the gas-phase dissociative ionization e⁻ + SiH3(NsBu2) → SiH2(NsBu2)⁺ + H + 2 e⁻ by r2SCAN-D4//ωB97X-D3(BJ) (remark: not checked against measurements) → thermochemical threshold at 0 K 9.60 eV
the gas-phase dissociative electron attachment e⁻ + TaO(OMe) → TaO⁻ + OCH3 by PBE0-D3(BJ)//ωB97X-D3(BJ) (remark: not checked against measurements) → thermochemical threshold at 0 K 3.62 eV
OH⁻ formation from gaseous W(OH)3 by electron-induced ion-pair dissociation, leaving W(OH)2⁺ by B2GP-PLYP-D3(BJ)//ωB97X-D3(BJ) (remark: not checked against measurements; a ground state's spin is unsure) → thermochemical threshold at 0 K 9.48 eV
gas-phase dissociative electron attachment e⁻ + La(iPrCp)3 → La(iPrCp)2⁻ + iPrCp by B2GP-PLYP-D3(BJ)//ωB97X-D3(BJ) (remark: not checked against measurements; a ground state's spin is unsure) → thermochemical threshold at 0 K 4.15 eV
reaction Zr(O)H2(g) + e⁻ → ZrH2(g) + O⁻(g) by PBE0-D3(BJ)//ωB97X-D3(BJ) (remark: not checked against measurements) → thermochemical threshold at 0 K 6.31 eV
dissociative electron ionisation of an isolated Te(NCO)2 molecule into Te(NCO)⁺, neutral NCO and 2 outgoing electrons by CCSD(T)//ωB97X-D3(BJ) (remark: not checked against measurements) → thermochemical threshold at 0 K 11.27 eV
the gas-phase dissociative ionization e⁻ + ZrF2Cl2 → ZrF2Cl + Cl⁺ + 2 e⁻ by ωB97M-V//ωB97X-D3(BJ) (remark: not checked against measurements) → thermochemical threshold at 0 K 17.98 eV
the gas-phase ion-pair formation e⁻ + InH2Cl → InHCl⁺ + H⁻ + e⁻ by CCSD(T)//ωB97X-D3(BJ) (remark: not checked against measurements) → thermochemical threshold at 0 K 9.60 eV
the gas-phase dissociative electron attachment e⁻ + GeF3Br → GeF3⁻ + Br by ωB97M-V//ωB97X-D3(BJ) (remark: not checked against measurements) → thermochemical threshold at 0 K -0.53 eV
gas-phase dissociative ionization e⁻ + AlMe(tBu) → Al(tBu)⁺ + CH3 + 2 e⁻ by PBE0-D3(BJ)//ωB97X-D3(BJ) (remark: not checked against measurements) → thermochemical threshold at 0 K 8.82 eV
gas-phase ion-pair formation e⁻ + GeMe → Ge⁺ + CH3⁻ + e⁻ by r2SCAN-D4//ωB97X-D3(BJ) (remark: not checked against measurements) → thermochemical threshold at 0 K 10.58 eV
gas-phase DEA channel Al(CF3)Cl + e⁻ → AlCl⁻ + CF3 by PBE0-D3(BJ)//ωB97X-D3(BJ) (remark: not checked against measurements) → thermochemical threshold at 0 K 1.02 eV
gas-phase dissociative electron attachment e⁻ + CH2C≡CH → C2H⁻ + CH2, parent molecule: propargyl radical by CCSD(T)//ωB97X-D3(BJ) (remark: not checked against measurements) → thermochemical threshold at 0 K 3.21 eV
F⁺ fragment ion production via e⁻ + VOF → VO + F⁺ + 2e⁻ in the gas phase by r2SCAN-D4//ωB97X-D3(BJ) (remark: not checked against measurements) → thermochemical threshold at 0 K 23.07 eV
dissociative electron attachment to gas-phase P(CF3) giving CF3⁻ and P by B2GP-PLYP-D3(BJ)//ωB97X-D3(BJ) (remark: not checked against measurements) → thermochemical threshold at 0 K 0.88 eV
the gas-phase dissociative ionization e⁻ + GeCl3(NiPr2) → GeCl2(NiPr2)⁺ + Cl + 2 e⁻ by B2GP-PLYP-D3(BJ)//ωB97X-D3(BJ) (remark: not checked against measurements) → thermochemical threshold at 0 K 10.74 eV
gas-phase ion-pair formation e⁻ + PH(tBu) → P(tBu)⁺ (rearranged) + H⁻ + e⁻ by r2SCAN-D4//ωB97X-D3(BJ) (remark: not checked against measurements) → thermochemical threshold at 0 K 9.50 eV
gas-phase DEA channel ZrCl3(O2CH) + e⁻ → ZrCl3⁻ + O2CH by ωB97M-V//ωB97X-D3(BJ) (remark: not checked against measurements; a ground state's spin is unsure) → thermochemical threshold at 0 K 3.87 eV
gas-phase dissociative electron attachment e⁻ + 1-C4F8 → CF2CFCF2 + CF3⁻, parent molecule: octafluoro-1-butene by ωB97M-V//ωB97X-D3(BJ) (remark: not checked against measurements) → thermochemical threshold at 0 K 1.90 eV
the gas-phase ion-pair formation e⁻ + HfCl2(OiPr) → HfCl(OiPr)⁺ + Cl⁻ + e⁻ by r2SCAN-D4//ωB97X-D3(BJ) (remark: not checked against measurements) → thermochemical threshold at 0 K 8.31 eV
gas-phase dissociative electron attachment e⁻ + AlMe(Me-amd) → Al(Me-amd)⁻ + CH3, Me-amd: N,N'-dimethylacetamidinato by B2GP-PLYP-D3(BJ)//ωB97X-D3(BJ) (remark: not checked against measurements) → thermochemical threshold at 0 K 2.41 eV
the gas-phase ion-pair formation e⁻ + Sn(iPr)(NMe2)3 → Sn(iPr)(NMe2)2⁺ + NMe2⁻ + e⁻ by B2GP-PLYP-D3(BJ)//ωB97X-D3(BJ) (remark: not checked against measurements) → thermochemical threshold at 0 K 7.95 eV
I⁻ + O channel in DEA to gaseous IO by r2SCAN-D4//ωB97X-D3(BJ) (remark: not checked against measurements) → thermochemical threshold at 0 K -0.52 eV
Br⁺ fragment ion production via e⁻ + GaHBr → GaH + Br⁺ + 2e⁻ in the gas phase by ωB97M-V//ωB97X-D3(BJ) (remark: not checked against measurements) → thermochemical threshold at 0 K 13.94 eV
the gas-phase dissociative electron attachment e⁻ + LaI2(OH) → LaI(OH) + I⁻ by PBE0-D3(BJ)//ωB97X-D3(BJ) (remark: not checked against measurements) → thermochemical threshold at 0 K 0.93 eV
gas-phase DEA channel BBr3(py) + e⁻ → BBr3⁻ + py, py: pyridine by r2SCAN-D4//ωB97X-D3(BJ) (remark: not checked against measurements) → thermochemical threshold at 0 K 0.16 eV
gas-phase ion-pair formation e⁻ + Ti(NMe2)(OH) → Ti(OH)⁺ + NMe2⁻ + e⁻ by ωB97M-V//ωB97X-D3(BJ) (remark: not checked against measurements; unsure, as CCSD(T) disagrees) → thermochemical threshold at 0 K 9.42 eV
gas-phase dissociative electron attachment e⁻ + InMeF2 → InF2 + CH3⁻ by ωB97M-V//ωB97X-D3(BJ) (remark: not checked against measurements) → thermochemical threshold at 0 K 2.70 eV
gas-phase dissociative electron attachment e⁻ + In(O)Me → InMe⁻ + O by ωB97M-V//ωB97X-D3(BJ) (remark: not checked against measurements) → thermochemical threshold at 0 K 3.18 eV
reaction MoHF4(g) + e⁻ → MoHF3⁺(g) + F(g) + 2e⁻ by ωB97M-V//ωB97X-D3(BJ) (remark: not checked against measurements) → thermochemical threshold at 0 K 13.35 eV
the gas-phase ion-pair formation e⁻ + n-C3F7OCH3 → CH3OCFCF2CF3⁺ + F⁻ + e⁻, parent molecule: heptafluoropropyl methyl ether by PBE0-D3(BJ)//ωB97X-D3(BJ) (remark: not checked against measurements) → thermochemical threshold at 0 K 9.24 eV
the gas-phase dissociative electron attachment e⁻ + TiF2(OH)2 → TiF(OH)2 + F⁻ by r2SCAN-D4//ωB97X-D3(BJ) (remark: not checked against measurements) → thermochemical threshold at 0 K 2.75 eV